An O atom (bonded to 3 Ga and 1 Zn; 2.66 Å from the defect) at an O vacancy holding one H (charge +1; as H on metal; the missing O was bonded to 3 Ga; nearest metals Ga at 1.6 Å, Ga at 2.7 Å, Ga at 3.2 Å, Ga at 3.4 Å and Zn at 3.4 Å) in amorphous oxide of Ga and Zn in the atomic ratio 2:1 was studied in LAK on r2SCAN geometries (remark: such values missed their lab check; a learned potential made the glass), where its NQCC C_Q for ¹⁷O equals 3.02 MHz.
the gas-phase dissociative ionization e⁻ + CrO2Et2 → CrO2Et + C2H5⁺ + 2 e⁻ was studied in r2SCAN-D4//ωB97X-D3(BJ) (remark: not checked against measurements; the double hybrid and the other functionals disagree), where its thermochemical threshold Eth(0 K) equals 10.25 eV.
Within HISS, an O vacancy with added F near the interface of amorphous Al2O3 on amorphous In3GaZn2O8 (6.7 Å into the amorphous In3GaZn2O8 from interface 2) (remark: one site in one model; the defect moves or rebonds away from this site; a lower structure may be missing; includes a wider rearrangement of the stack; its depth differs with its charge; not checked against measurements) is found to have a passivation reaction energy at the midgap Fermi level of amorphous In₃GaZn₂O₈, chemical potential set by F₂ molecules (negative if exothermic) of -2.35 eV and a ΔE_pass for HF → passivated defect + 1/2 H₂, EF at midgap of a-In₃GaZn₂O₈ (negative = exothermic) of 0.69 eV.
A Si atom (in C3H9ClSbSiTe; bonded to 3 C and Te) of the adsorbed product of the step O-SbCl2* + Te(SiMe3)2 → O-SbCl(Te(SiMe3))* + SiMe3Cl (earlier: SbCl3 binds at O-H and loses Cl as HCl) on OH-terminated α-cristobalite SiO₂(101) bearing 4.9 single Si–OH groups per square nanometer (at a coverage of 0.61/nm²) was studied in r2SCAN ΔSCF on r2SCAN+rVV10 geometries (remark: its lab check passed, but had no case like this; the product may have lower forms), where its ΔBE_initial(Si 2p3/2) vs. substrate peak equals -1.92 eV.
Within r2SCAN-D4/SMD//B3LYP-D4, the two-HF pathway for Si–N cleavage in the Si(CH₃)(NH₂)₂-NHSiH₃ model of SiCN in aqueous solution (associative mechanism, 3 additional explicit waters, preformed etchant complex at 1 mol/L) (remark: this method missed its lab check; probably overstates the barrier, as another protonated group would leave first; ωB97M-V's Si-N barriers are far below those from measured etch rates) is found to have a ΔG‡(25 °C, largest rise from reactants or any earlier minimum) of 40.7 kJ mol⁻¹ and a log10(k_Eyring/s⁻¹) per bond at 25 °C with 1 mol/L pre-associated etchant of 5.7.
Within r2SCAN+rVV10//rev-vdW-DF2, AlI₃ on Al/Ni-terminated NiAl(110) with 2.4 dmap nm⁻² preadsorbed (1.64 nm² cell, dmap: 1-dimethylamino-2-propoxide) (remark: the same calculation in rev-vdW-DF2 missed its lab check on clean surfaces; it may split as it lands; the layer has a lower arrangement that the search missed) is found to have an adsorption energy E_ads (negative = bound) of -1.82 eV.
A surface Hf atom (bonded to 5 F and O, and to N of the adsorbate; 1.7 Å below the adsorbate-free surface's top heavy atom) beside intact adsorbed N2H4 on amorphous HfO2 with 6.7 F per nm² (coverage 0.84 per nm²) was studied in PBEsol ΔSCF on r2SCAN+rVV10 geometries (remark: its lab check passed, but had no case like this; one small patch, and a learned potential made the glass; the surface is metastable, as it has a lower form; a bond of the surface opens; less sure for a transition metal in a compound), where its Hf 4f7/2 core-level shift with respect to the substrate line equals 1.24 eV.
Sb replacing Mg (SbMg) in periclase (MgO) (defects of charge -1 at 1 × 10²⁰ cm⁻³, no scattering by free electrons or holes) was studied in r2SCAN + T-matrix and Boltzmann transport (remark: this method missed its lab check on dopants that give free carriers; the defect's scattering is probably a little low), where its average rate of phonon scattering by defects at 2 THz from bond-stiffness changes alone equals 120 ns⁻¹, its average rate of phonon scattering by defects at 3 THz from bond-stiffness changes alone equals 710 ns⁻¹, its average rate of phonon scattering by defects at 4 THz from bond-stiffness changes alone equals 490 ns⁻¹, its average rate of phonon scattering by defects at 6 THz from bond-stiffness changes alone equals 340 ns⁻¹, its average rate of phonon scattering by defects at 8 THz from bond-stiffness changes alone equals 250 ns⁻¹ and its average rate of phonon scattering by defects at 12 THz from bond-stiffness changes alone equals 280 ns⁻¹.
O diffusing interstitially in tantalum nitride (Ta₄N₅) (I4/m, tetragonal) (along the [001] axis of most rapid transport, exposed to H₂O and H₂ at 1 bar each, treated as a dilute solid solution with no compound precipitation) was studied in PBEsol + harmonic transition-state theory on rescaled r2SCAN geometries and vibrations (remark: not checked against measurements), where its log₁₀ of the permeability Φ (atoms m⁻¹ s⁻¹) at 100 °C equals -52.4, its log₁₀ of the permeability Φ (atoms m⁻¹ s⁻¹) at 400 °C equals -20.0 and its log₁₀ of the permeability Φ (atoms m⁻¹ s⁻¹) at 800 °C equals -4.9.
Within HSE06-D3(BJ)//r2SCAN+rVV10, the reaction GaCH3(g) + H* → GaH(CH3)* (insertion in a surface bond) at a surface N atom on hydrogen-terminated AlN(000-1) surface (fractional H surface coverage 0.75, slab supercell with 1.00 nm² surface area per side) (remark: not checked against measurements) is found to have an adsorption energy of the reactant before it reacts (negative values mean binding) of -1.37 eV and an E_rxn (product vs. separated reactants) of -1.64 eV.
an extra O atom in amorphous Mo2C (mean over cells, most stable site half filled in equilibrium with ideal triplet O2 gas) was studied in RPBE on rescaled r2SCAN geometries (remark: not checked against measurements; a most stable site has a host atom moved to another place, and a lower one may have been missed; a learned potential made the glass), where its base-10 logarithm of the gas pressure in bar at 25 °C equals -56.3, its base-10 logarithm of the gas pressure in bar at 100 °C equals -43.0 and its base-10 logarithm of the gas pressure in bar at 400 °C equals -19.6.
Within DFT-r2SCAN, Ta at the Ir(111)‖3C-SiC(111) coincidence interface, SiC being Si-terminated (preferred site, area per solute 0.77 nm², surface cell ratio 4:3, relative rotation 30°, residual SiC strain 1.9% / 1.9%) (remark: an idealized interface, with no sites tried inside the SiC) is found to have a shortest Ta-C distance from the solute of 2.54 Å, a shortest Ta-Ir distance from the solute of 2.67 Å, a shortest Ta-Si distance from the solute of 2.88 Å, a Bader charge of the tantalum solute of 1.75 e, a Hirshfeld-partitioned magnetic moment of solute Ta of 0.00 Bohr magnetons and a Voronoi cell volume of the Ta solute of 14.8 Å³.
Within r2SCAN+rVV10, an adsorbed Sn 3-mer on O-modified W(110) (2×1 adlayer, θ = 1/2, threefold-coordinated sites) (minimum-energy piled-up or vertical arrangement) is found to have a shortest intracluster Sn–Sn distance of 2.80 Å, a min. distance to a surface tungsten atom of 2.77 Å, a Bader charge transfer from the cluster to the support (positive when the cluster loses electrons) of 0.32 e, a net Hirshfeld spin moment of the cluster of 0.0 Bohr magnetons and a metal–support adhesion energy of the whole cluster, with the free cluster held in its adsorbed shape (positive if bound) of 4.32 eV.
An O atom (bonded to 3 Si at 1.77 to 1.87 Å; 0.7 Å from the defect's centre; 3.2 Å into the amorphous Si2N2O from the interface) at an N vacancy (charge +1; 2.7 Å into the amorphous Si2N2O from the interface) in a stack of Si2N2O on Si(001) was studied in PBEsol ΔSCF on HSE06 geometries (remark: atoms' shifts narrowly missed their lab check; one small model of the interface; atoms move off their sites), where its defect-induced shift in the O 1s binding energy of the same atom equals 1.95 eV, its O 1s ΔBE, initial-state part (with defect minus without, same atom) equals 2.28 eV and its final-state contribution to the O 1s core-level shift relative to the same atom without the defect equals -0.33 eV.
the reaction Ru(hfac)2(CO)2* → Ru(hfac)2(CO)* + CO* on Ru(0001) precovered with 3.8 NH per nm² (1.59 nm² cell, hfac: hexafluoroacetylacetonate) was studied in r2SCAN+rVV10//rev-vdW-DF2 (remark: the same calculation in rev-vdW-DF2 missed its lab check on clean surfaces' barriers; any barrier to entering the layer is left out; the top lies below the separated reactants or products), where its apparent activation barrier, referenced to the gas-phase reactant equals -3.68 eV.
Within transition-state theory on RPBE//r2SCAN+rVV10, the reaction O-AlEt2* + O3 → O-AlEt(CH2CH2-OOOH)* (oxidant's insertion; following O-H* + AlEt3 → O-AlEt2* + C2H6; the grafted Al is bonded to one O and one OH of the surface) on hydroxylated (0001) surface of α-Al₂O₃ with a bridging OH density of 15.3 nm⁻² (surface cell area 1.37 nm²) (remark: not checked against measurements; a barrierless path may exist; a lower path may exist; one determinant describes ozone poorly) is found to have a lg(r/s⁻¹) per free surface site, gas → TS, 1 Torr, 100 °C of -0.3, a lg(r/s⁻¹) per free surface site, gas → TS, 1 Torr, 200 °C of 0.2, a lg(r/s⁻¹) per free surface site, gas → TS, 1 Torr, 300 °C of 0.5 and a lg(r/s⁻¹) per free surface site, gas → TS, 1 Torr, 400 °C of 0.8.
Mg replacing Ga paired with Mg replacing Ga (MgGa–MgGa) in 3C-GaP (charge -1, spin 1/2, about C2v symmetry, nucleus: P with 2 Ga at 2.30 to 2.31 Å and 2 Mg at 2.49 to 2.50 Å, with the most spin) was studied in r2SCAN on HSE06 geometries (remark: probably depends on the cell's size; the isotropic part lacks core polarization), where its isotropic ³¹P hyperfine coupling constant equals 80.7 MHz and its dipolar ³¹P hyperfine coupling T (A∥ = A_iso + 2T) equals 91.9 MHz.
An O atom (bonded to 2 In and 1 Zn at 1.90 to 2.23 Å) in a-InGaZnO (In:Ga:Zn = 2:3:1) (undefected host, quenched structure no. 5) was studied in r2SCAN with semicore states (remark: such values missed their lab check; a learned potential made the glass; the sign means little, as η is near 1), where its NQCC C_Q for ¹⁷O equals 0.89 MHz.
Within LAK on r2SCAN geometries, an O atom (bonded to 1 In and 2 Ga at 1.84 to 2.08 Å) in a-InGaZnO (In:Ga:Zn = 3:2:1) (undefected host, quenched structure no. 3) (remark: such values missed their lab check; a learned potential made the glass) is found to have a NQCC C_Q for ¹⁷O of 3.75 MHz.
Si₃H₈* → SiH₃SiHSiH₃* + H*, Ni/Si-terminated NiSi(111), 1.9 acac nm⁻² precoverage (1.54 nm² cell, acac: acetylacetonate) was studied in rev-vdW-DF2, where its r(Si···H) of the scissile bond in the transition structure equals 1.98 Å, its rigid-slab imaginary frequency at the first-order saddle point, given as a positive number equals 303 cm^-1, its net QTAIM charge on the adsorbate in the transition state equals 0.00 e and its zero-point energy correction to the forward activation energy equals -0.07 eV.
Si–O bond cleavage in SiF₃-OSi(OH)₃ (a cluster model of SiO₂) by F⁻ in aqueous solution (extra explicit waters: 2, etchant: 1 M, mechanism: associative) was studied in ωB97M-V/SMD//B3LYP-D4 (remark: this method missed its lab check; no saddle was found, so a constrained structure stands in for it), where its TS1 electronic energy relative to the free reactants (Si-F bond forms) equals -66.8 kJ mol⁻¹.
Within DD-r2SCAN, In on Ge's site next to P on Ge's site in diamond-cubic Ge (Fd-3m) (in its lowest form at each charge) is found to have a diagonal component of the isotropic elastic dipole tensor, P11 = P22 = P33 (charge state 0, positive for lattice expansion) of 3.0 eV.
MgZnO₂(Pmc21):Ge_Zn 12.5%, 2.6×10²¹ cm⁻³ (ordered-alloy crystal, periodically repeated neutral dopant, fixed undoped r2SCAN cell, mirror-only (m) site, no spin–orbit coupling) was studied in HSE06 on r2SCAN geometries (remark: not checked against measurements), where its calculated energy gap of the pure host crystal equals 3.845 eV.
N replacing O paired with Si replacing Zr (NO–SiZr) in m-ZrO₂ (S = 1/2 center of charge 0 and roughly C1 symmetry, on the O site coordinated by 4 Zr at 2.21 Å on average) was studied in DD-PBE0 on HSE06 geometries (remark: this charge is never the stable one), where its net spin magnetization summed over all N sites equals 0.78 electrons, its net spin magnetization summed over all O sites equals 0.21 electrons, its net spin magnetization summed over all Si sites equals 0.00 electrons and its net spin magnetization summed over all Zr sites equals 0.01 electrons.
Rh (Fm-3m) (in shear on (001) along [110], other stresses relaxed) was studied in DFT-PBEsol (remark: not checked against measurements; in r2SCAN an instability sets in before the peak), where its engineering shear strain at peak shear stress equals 18.7 %.
the reactant complex of the gas-phase ligand exchange PtH2(CH3)Cp + BH3 → PtH3Cp + BH2CH3 (singlet) was studied in ωB97X-D3(BJ), where its platinum–carbon distance for the bond that the reaction cleaves equals 2.06 Å, its Mayer bond index of the Pt-C bond that the reaction cleaves equals 0.92, its boron–hydrogen distance for the bond that the reaction cleaves equals 1.20 Å, its Mayer bond index of the B-H bond that the reaction cleaves equals 0.97, its Pt-H bond distance (bond that forms during the reaction) equals 2.86 Å and its MBO of the Pt–H bond that forms in the reaction equals 0.00.
An O atom (bonded to 4 Zn; to 5 Zn without the defect; 3.06 Å from the defect) at an O vacancy holding one H (charge +1; as H on metal; the missing O was bonded to 1 Ga and 3 Zn; nearest metals Zn at 1.7 Å, Zn at 2.1 Å, Ga at 2.7 Å, Zn at 2.7 Å and Ga at 3.5 Å) in a-InGaZnO (In:Ga:Zn = 1:3:6) was studied in DFT-r2SCAN (remark: such values missed their lab check; a learned potential made the glass; the sign means little, as η is near 1), where its NQCC C_Q for ¹⁷O equals -2.62 MHz and its ηQ equals 0.91.
A Zn atom (neighbours O at 1.98, 2.02, 2.04 and 2.25 Å; H at 1.85 Å; nearest metal In at 3.09 Å; 1.85 Å from the defect) at an O vacancy holding one H (charge -1; as H on metal; the missing O was bonded to 2 In and 1 Zn; nearest metals In at 1.7 Å, Zn at 1.8 Å, In at 2.6 Å, Zn at 2.8 Å and In at 3.0 Å) in amorphous oxide of In and Zn in the atomic ratio 1:5 was studied in DFT-r2SCAN (remark: such values missed their lab check; a learned potential made the glass; it may ionize in a larger cell; metals trap two of the electrons, and in HSE06 such forms are almost never as stable as charge +1), where its ⁶⁷Zn quadrupolar coupling constant C_Q equals 9.8 MHz and its ηQ equals 0.16.
Within r2SCAN+rVV10, the ligand transfer F* + HCl → Cl* + HF, which hands Cl to a top Al atom (originally bonded to 5 F) on α-AlF₃(01-12) at the pentacoordinated surface site (surface unit cell of 1.92 nm²) (remark: not checked against measurements) is found to have an energy of the deepest well located, relative to the separated reactants of -1.30 eV.
Within DFT-r2SCAN, S at the coincidence-site interface formed by Mo(110) and wurtzite-type AlN(000-1) with N termination (preferred site, area per solute 0.84 nm², surface cell ratio 6:5, relative rotation 19.5°, residual AlN strain 1.4% / -0.6%) (remark: an idealized interface, with no sites tried inside the AlN) is found to have a shortest S-Mo distance from the solute of 2.40 Å, a shortest S-Al distance from the solute of 2.92 Å, a shortest S-N distance from the solute of 2.93 Å, a Bader charge of the sulfur solute of -1.04 e and a Voronoi cell volume of the S solute of 14.5 Å³.
Ge-H bond breaking of GeH₂(SiH₃)-H, modeling SiGe, by water with the help of H₃PO₄ in aqueous medium (microsolvated by 3 additional H2O, c(etchant) = 1 mol/L, direct path without an adduct) was studied in r2SCAN-D4/SMD//B3LYP-D4 (remark: this method missed its lab check; ωB97M-V's barriers for Ge and SiGe are far above those from measured etch rates), where its ΔG‡(25 °C, largest rise from reactants or any earlier minimum) equals 140.7 kJ mol⁻¹ and its log10 of the pseudo-first-order Eyring rate constant per bond in s⁻¹ at 25 °C and 1 mol/L etchant equals -11.9.
Within HISS, an O vacancy with added N near the interface of HfO2 on GaN(0001) (0.8 Å into the amorphous HfO2 from interface 1, the Ga face, (0001), of GaN against HfO2) (remark: one site in one model; includes a wider rearrangement of the stack; a lower structure may be missing; not checked against measurements) is found to have a passivation energy ΔE_pass w.r.t. molecular N₂ at EF − E_VBM = Eg/2 in GaN (< 0 if exothermic) of -0.10 eV and an energy of passivation by NH₃ with release of 3/2 H₂ (exothermic if negative), Fermi level at mid-gap of GaN of 1.13 eV.